Computed values

Calculations on Fe on Ga's site next to a vacancy of Ga in wurtzite GaN (P63mc) (net spin 5 μB at charge -1 and 6 μB at charge -2) with r²SCAN (remark: may be a broken-symmetry spin state; the spin is unsure; a lower electronic state was found; such values missed their lab check) yield a full width at half maximum of the emission band at 0 K for hole capture at charge -2 of 0.34 eV. Calculations on Cr migration by the interstitial mechanism in MoP (P-6m2) with r²SCAN yield a Bader charge of Cr in the lowest-energy configuration of 0.37 e, a magnetic moment of the chromium atom in the minimum-energy configuration of 0 Bohr magnetons, a relaxation volume in the lowest-energy state of 15.8 Å3, a closest Cr-P contact in the lowest-energy structure of 2.13 Å and a closest Cr-Mo contact in the lowest-energy structure of 2.35 Å.